Computed values

* gas-phase proton-transfer reaction WBr₅ + N₂H₄ → W(NH₂NH)Br₄ + HBr: transition-state theory with Eckart tunneling on ωB97M-V//ωB97X-D3(BJ) (remark: this method missed its lab check on rates; overstated, as the saddle lies below the reactants; strong spin-orbit coupling is left out) decadic logarithm of the fraction of reactive collisions in the infinite-pressure limit at 100 °C -2.8, decadic logarithm of the fraction of reactive collisions in the infinite-pressure limit at 200 °C -3.5, decadic logarithm of the fraction of reactive collisions in the infinite-pressure limit at 300 °C -3.9, decadic logarithm of the fraction of reactive collisions in the infinite-pressure limit at 400 °C -4.1
* Hf(N(CH₃)₂)4 + Si₂H₆ → HfH(N(CH₃)₂)3 + CH₃N(CH₃)SiH₂SiH₃ (gas phase): transition-state theory with Eckart tunneling on ωB97M-V//ωB97X-D3(BJ) (remark: not checked against measurements) decadic logarithm of the fraction of reactive collisions in the infinite-pressure limit at 100 °C -9.4, decadic logarithm of the fraction of reactive collisions in the infinite-pressure limit at 200 °C -8.8, decadic logarithm of the fraction of reactive collisions in the infinite-pressure limit at 300 °C -8.4, decadic logarithm of the fraction of reactive collisions in the infinite-pressure limit at 400 °C -8.1